DFT results

We ran DFT-LDA on TiO2:Mg (rutile, 1 Mg_Ti + 1 V_O in 8 f.u.) (lowest arrangement found, (110) film clamped to the lattice of RuO2, space group P1, the ideal rutile cell's axes a ≤ b) (remark: the same calculation in r2SCAN+rVV10 missed its lab check; for one orientation of the dopants; the cell is polar, so this may be a frozen ferroelectric's response; r2SCAN+rVV10 missed a lab check of how strain shifts anatase's soft mode; undoped rutile TiO2 comes out much too soft) and found that its a-axis soft-mode frequency is 44 cm⁻¹, its b-axis soft-mode frequency is 44 cm⁻¹, its c-axis soft-mode frequency is 44 cm⁻¹, its soft-mode fraction of the ionic dielectric constant along a is 0.20, its Δε_soft/ε_ion along b is 0.15 and its proportion of the ionic dielectric response along c arising from the soft phonon is 0.31.

When Al on Si's site in Si2N2O (Cmc21) (net spin 1 μB at charge 0 and 0 μB at charge -1) is calculated with r2SCAN meta-GGA, the offset ΔQ of the potential energy curve minima for charge states 0 and -1 is 0.68 amu^½ Å and the largest shift in atomic position between the relaxed 0 and -1 charge states is 0.06 angstrom.

We ran r2SCAN on r2SCAN+rVV10 geometries on a Ni atom (bonded to 4 C) of gaseous tetracarbonylnickel (Ni(CO)4) (isolated molecule) and found that its ground-state partial charge on Ni from Bader analysis is 0.51 e and its Bader charge on core-ionised Ni, counting the hole's positive charge is 0.61 e.

When La2O3 (P-3m1) (A-type structure, in shear on (10-11) along [-12-10], other stresses relaxed) is calculated with r2SCAN meta-GGA (remark: the indices depend on the axes' setting, which may be turned 180° about c from the usual one), the stiffness of the softest long-wavelength acoustic mode at a shear strain of 24.5% is 5.4 GPa.

We ran PBEsol on rescaled r2SCAN geometries on interstitial O in Mo3Al (Pm-3n) (under 1 bar of O2, if no compound forms) (remark: not checked against measurements) and found that its log10 of the equilibrium concentration of dissolved O in atoms per host atom at 100 °C is -4.1, its log10 of the equilibrium concentration of dissolved O in atoms per host atom at 400 °C is -4.2 and its log10 of the equilibrium concentration of dissolved O in atoms per host atom at 800 °C is -4.0.

When the reaction Ru(tmm)(CO)3 → Ru(tmm)(CO)2* + CO (Ru(tmm)(CO)3 = tricarbonyl(trimethylenemethane)ruthenium) at a full inhibitor layer of 3-hexyne (bound by hexyne + H* → C6H11*; 2.7 per nm²), less one molecule per cell, on amorphous MoO3 with 4.1 OH per nm² (a model of molybdenum's native oxide) (1.46 nm² cell) is calculated with HSE06-D3(BJ)//r2SCAN+rVV10 (remark: not checked against measurements; one patch of a glass that a learned potential made), the adsorbed-product state energy with respect to the isolated reactants is 1.09 eV and the overall energy change of reaction from isolated reactants to isolated products is 0.99 eV.

We ran rev-vdW-DF2 on CH4_ads → CH3_ads + H_ads on aluminum-terminated theta-phase CuAl2(001) (remark: this method missed its lab check) and found that its activation energy from the adsorbed reactant is 1.43 eV and its transition-state energy relative to the gas-phase reactant is 1.31 eV.

We ran PBEsol on HSE06 geometries on a substitutional N impurity at the O site (NO) in sapphire (Al2O3) (charge +2, spin 1/2, about C1 symmetry, nucleus: Al with 6 O at 1.84 to 2.04 Å, 2.88 Å from the atom with the most spin) and found that its quadrupole coupling constant CQ(²⁷Al) is 5.87 MHz and its atomic spin population (Voronoi partitioning) is 0.009 electrons.

When the gas-phase silylation SiH2Cl2 + SiH4 → SiH3SiH2Cl + HCl is calculated with ωB97M-V//ωB97X-D3(BJ) (remark: not checked against measurements), the activation enthalpy ΔH‡ at 298 K for the singlet pathway from isolated reactants is 237.1 kJ mol⁻¹.

We ran DFT-LDA on wurtzite AlN with Hf on 6.25% of the cation sites and compensating vacancies on 2.08% of the cation sites (stress-free, one quasi-random Al44Hf3N48 cell, single domain) (remark: not checked against measurements) and found that its piezoelectric stress constant e33 is 1.87 C/m2, its piezoelectric stress constant e31 is -0.63 C/m2, its piezoelectric stress constant e15 is -0.37 C/m2 and its e31,f is -1.32 C/m2.

We ran r2SCAN meta-GGA on W segregant at the coincidence interface between Mo(110) and β-Si3N4(0001) (one solute atom per 1.05 nm², matched at 15:2 surface cells, rotated by 19.5°, Si3N4 strained by 3.6% and 1.5%) (remark: not checked against measurements; an idealized interface, with no sites tried inside the Si3N4; may not be fully relaxed) and found that its fracture-surface segregation energy of a solute in Mo, from a bulk substitutional site to the Mo fracture surface, negative if bound is 0.01 eV.

When gaseous In(OSiH3)⁺ (doublet, cation of: (siloxo)indium) is calculated with ωB97X-D3(BJ), the internuclear separation R(In–O) is 1.974 angstrom.

When a substitutional N impurity at the O site (NO) in anatase TiO2 is calculated with HSE06 hybrid DFT (remark: an unsure finite-size correction; the host's gap is unsure; not checked against measurements), the (4+/5+) charge transition level above the VBM is 2.05 eV and the (4+/5+) charge transition level below the CBM is 1.63 eV.

When the K interstitial (K_i) in C-type Y2O3 (with the pure elements as reservoirs) is calculated with rev-vdW-DF2 with HSE06 band edges (remark: a lower state may be missing; not checked against measurements), the defect formation enthalpy with the Fermi energy at midgap is 2.34 eV and the preferred defect charge q with the electron chemical potential at mid-gap is 1 e.

We ran detailed balance with unit sticking on r2SCAN+rVV10//rev-vdW-DF2 on Al(CH3)2Br adsorbed on Al/Sc-terminated Al3Sc(111) (remark: the same calculation in rev-vdW-DF2 missed its lab check on binding energies; some starts fell apart, so it may be short-lived) and found that its log10 k_des(200 °C) in s⁻¹ is 1.8, its log10 k_des(300 °C) in s⁻¹ is 4.5 and its log10 k_des(400 °C) in s⁻¹ is 6.4.

We ran rev-vdW-DF2 on the reaction MoO2Br2* + SiH3* → MoO2Br* + SiH3Br* on Si-terminated tetragonal MoSi2(112) and found that its r(Mo···Br) of the scissile bond in the transition structure is 2.79 angstrom, its bromine-silicon distance in the activated complex (bond being formed) is 2.68 angstrom, its magnitude of the imaginary frequency at the transition state in the rigid-slab approximation is 149 cm⁻¹, its q_ads(TS), net Bader charge is -1.67 e and its ZPVE correction to the forward barrier height is 0.00 eV.

When an isolated pair of neutral C and Br atoms (lowest electronic state found, positive if the Br end is positive) is calculated with scalar-relativistic r2SCAN, the net electric dipole at a pair distance of 0.4 Å is 0.13 D, the net electric dipole at a pair distance of 0.45 Å is -0.18 D, the net electric dipole at a pair distance of 0.5 Å is -0.79 D, the net electric dipole at a pair distance of 0.6 Å is -1.54 D, the net electric dipole at a pair distance of 0.7 Å is -1.58 D and the net electric dipole at a pair distance of 0.8 Å is 1.50 D.

We ran r2SCAN meta-GGA on a freestanding (100) thin film (t = 0.43 nm) of Mo2N (I41/amd) (2 atomic layers) and found that its relaxed interlayer spacing d_1,2 (layers numbered from the top) is 2.048 angstrom.

When the gas-phase reaction Al(Me-amd)(C2H5)2 → Al(Me-amd)(C2H5) + C2H5 (Me-amd: N,N'-dimethylacetamidinate) is calculated with a collision-limit estimate on ωB97M-V//PBE0-D3(BJ) with Lindemann falloff (remark: not checked against measurements), the log k upper limit (base 10, k in s⁻¹) at 300 °C and 100 Pa N2 is -11.3.

When Au substituting for Se in free-standing monolayer InSe is calculated with r2SCAN+rVV10 + spin-orbit coupling (remark: the same atoms are lower as another defect; such values missed their lab check), the (0/+) charge transition level above the VBM is 1.16 eV, the donor ionization energy (0/+) is 0.89 eV and the charge-state transition energy E(+1/0) on the absolute vacuum scale is -5.08 eV.

We ran transition-state theory on HSE06-D3(BJ)//r2SCAN+rVV10 on the reaction O-AlMe(OiPr)* + NH3 → O-Al(NH2)(OiPr)* + CH4 (co-reactant's ligand exchange; following O-H* + AlMe2(OiPr) → O-AlMe(OiPr)* + CH4; the grafted Al is bonded to one O and one OH of the surface) on α-cristobalite SiO2(101) with 4.9 single silanols per nm² (1.63 nm² cell) (remark: r2SCAN+rVV10 missed its lab check on barriers) and found that its base-10 logarithm of the per-site rate (s⁻¹, per free site) of barrier crossing from the gas at 1 Torr and 200 °C is -5.6, its base-10 logarithm of the per-site rate (s⁻¹, per free site) of barrier crossing from the gas at 1 Torr and 300 °C is -4.2, its base-10 logarithm of the per-site rate (s⁻¹, per free site) of barrier crossing from the gas at 1 Torr and 400 °C is -3.1, its log10 of the rate constant in s⁻¹ from the adsorbed state at 100 °C is -8.1, its log10 of the rate constant in s⁻¹ from the adsorbed state at 200 °C is -3.6 and its log10 of the rate constant in s⁻¹ from the adsorbed state at 300 °C is -0.7.

We ran r2SCAN meta-GGA on vacancy-trapped fluorine in Ti (P63/mmc) (vacancies in equilibrium, under 1 bar each of HF and H2, if no compound forms) (remark: not checked against measurements) and found that its log10 of the equilibrium concentration of dissolved F in atoms per host atom at 100 °C is -10.5, its log10 of the equilibrium concentration of dissolved F in atoms per host atom at 400 °C is -7.5 and its log10 of the equilibrium concentration of dissolved F in atoms per host atom at 800 °C is -6.0.

We ran PBEsol + Landauer transport on the C54 TiSi2(001) / rock-salt TiN(001) junction (listed from the bottom up, matched at 7:15 surface cells, strained by up to 1.5%, each crystal's close-packed rows turned from the last one's by 2°, with a the shortest axis and c the longest) (remark: the same calculation in r2SCAN missed its lab check on sharp joins of pure metals; an idealized interface; a lower structure may exist) and found that its specific resistance is 2.08 fΩ m², its average electron reflection probability R from the lower TiSi2 side is 45.7 %, its mean reflection probability, electrons incident from upper TiN is 74.1 % and its area-normalised Landauer conductance, G/A is 0.2886 ×10¹⁵ S/m².

When zinc blende AlN with Mg on 4.17% of the cation sites and Sn on 4.17% of the cation sites (stress-free, one quasi-random Al44Mg2Sn2N48 cell) is calculated with HSE06 on r2SCAN+rVV10 geometries (remark: not checked against measurements), the energy relative to the wurtzite-type (B4) structure is 60.3 meV per formula unit.